First-principles data

formula	symmetry	theory	result
Na2CePaS4	P2/m	r2SCAN meta-GGA	bulk resistivity times mean free path along the axis where the product is largest 173 ×10⁻¹⁶ Ω m²
Zn₂Ni₂La₃	C2/m, #12	r2SCAN meta-GGA	bulk resistivity times mean free path along the axis where the product is largest 21.6 ×10⁻¹⁶ Ω m²
Sc4Pd2PtAg	R-3m	r2SCAN meta-GGA	bulk resistivity times mean free path along the axis where the product is largest 12.4 ×10⁻¹⁶ Ω m²
WTa	P1̄, #2	r2SCAN meta-GGA	bulk resistivity times mean free path along the axis where the product is largest 10.1 ×10⁻¹⁶ Ω m²
AuRhY₃	P1̄, #2	r2SCAN meta-GGA	bulk resistivity times mean free path along the axis where the product is largest 30.2 ×10⁻¹⁶ Ω m²
In₇Ir₅	I4mm, #107	r2SCAN meta-GGA	bulk resistivity times mean free path along the axis where the product is largest 41.2 ×10⁻¹⁶ Ω m²
Ti₂BaAs₂	I4/mmm, #139	r2SCAN meta-GGA	bulk resistivity times mean free path along the axis where the product is largest 27.2 ×10⁻¹⁶ Ω m²
MnPdIrO6	P-31c	r²SCAN+U	bulk resistivity times mean free path along the axis where the product is largest 165 ×10⁻¹⁶ Ω m²; spin polarization of the current 100 %
Hf3Fe8Sn	R3m	r2SCAN meta-GGA	bulk resistivity times mean free path along the axis where the product is largest 30.2 ×10⁻¹⁶ Ω m²; spin polarization of the current 28 %
LaC	C2/m, #12	r2SCAN meta-GGA	bulk resistivity times mean free path along the axis where the product is largest 31.7 ×10⁻¹⁶ Ω m²
AuPtPd₂Mg₄	R3̄m, #166	r2SCAN meta-GGA	bulk resistivity times mean free path along the axis where the product is largest 9.71 ×10⁻¹⁶ Ω m²
Hf4InN	P2/m	r2SCAN meta-GGA	bulk resistivity times mean free path along the axis where the product is largest 43.9 ×10⁻¹⁶ Ω m²
Sn₂AlMgBa	I4̄m2, #119	r2SCAN meta-GGA	bulk resistivity times mean free path along the axis where the product is largest 34.4 ×10⁻¹⁶ Ω m²
Ta₂ScYGe₂	P4mm, #99	r2SCAN meta-GGA	bulk resistivity times mean free path along the axis where the product is largest 44.6 ×10⁻¹⁶ Ω m²; spin polarization of the current 21 %
Nb3MoSeS7	R3m	r²SCAN+rVV10	bulk resistivity times mean free path along the axis where the product is largest 598 ×10⁻¹⁶ Ω m²; spin polarization of the current 18 %
Bi₂Au₂Pd₃	C2/m, #12	r2SCAN meta-GGA	bulk resistivity times mean free path along the axis where the product is largest 23.0 ×10⁻¹⁶ Ω m²
YPtAu2	I-4m2	r2SCAN meta-GGA	bulk resistivity times mean free path along the axis where the product is largest 17.9 ×10⁻¹⁶ Ω m²
AlMgSr₂	P4/mmm, #123	r2SCAN meta-GGA	bulk resistivity times mean free path along the axis where the product is largest 26.0 ×10⁻¹⁶ Ω m²
RhIrIn2	Pmmm	r2SCAN meta-GGA	bulk resistivity times mean free path along the axis where the product is largest 23.3 ×10⁻¹⁶ Ω m²
CoCrP	Pnma, #62	r2SCAN meta-GGA	bulk resistivity times mean free path along the axis where the product is largest 69.0 ×10⁻¹⁶ Ω m²; spin polarization of the current -7 %
In₈Pd₆Sc	R3̄, #148	r2SCAN meta-GGA	bulk resistivity times mean free path along the axis where the product is largest 22.2 ×10⁻¹⁶ Ω m²
Sn₂RhBa₂	C2/m, #12	r2SCAN meta-GGA	bulk resistivity times mean free path along the axis where the product is largest 75.8 ×10⁻¹⁶ Ω m²
Rh₄Fe₃Cr₂	C2/m, #12	r2SCAN meta-GGA	bulk resistivity times mean free path along the axis where the product is largest 15.9 ×10⁻¹⁶ Ω m²; spin polarization of the current 25 %
Zn₁₁RhSr	C2/m, #12	r2SCAN meta-GGA	bulk resistivity times mean free path along the axis where the product is largest 21.1 ×10⁻¹⁶ Ω m²
Mo₂Y₂Si₂C	C2/m, #12	r2SCAN meta-GGA	bulk resistivity times mean free path along the axis where the product is largest 55.0 ×10⁻¹⁶ Ω m²
NiMgY	P6̄2m, #189	r2SCAN meta-GGA	bulk resistivity times mean free path along the axis where the product is largest 23.7 ×10⁻¹⁶ Ω m²
In₇Au₄Ca₃	C2/m, #12	r2SCAN meta-GGA	bulk resistivity times mean free path along the axis where the product is largest 27.3 ×10⁻¹⁶ Ω m²
Ni2Be4Si	P63mc	r2SCAN meta-GGA	bulk resistivity times mean free path along the axis where the product is largest 44.1 ×10⁻¹⁶ Ω m²
Au₃RhSr₂Ge₄	P4̄m2, #115	r2SCAN meta-GGA	bulk resistivity times mean free path along the axis where the product is largest 48.4 ×10⁻¹⁶ Ω m²
Nb6W5Mn	Immm	r2SCAN meta-GGA	bulk resistivity times mean free path along the axis where the product is largest 20.2 ×10⁻¹⁶ Ω m²
AlZn₂AgBa₂	Ibam, #72	r2SCAN meta-GGA	bulk resistivity times mean free path along the axis where the product is largest 66.6 ×10⁻¹⁶ Ω m²
Bi₃La₆SbTe₂	C2/m, #12	r²SCAN+rVV10	bulk resistivity times mean free path along the axis where the product is largest 30.9 ×10⁻¹⁶ Ω m²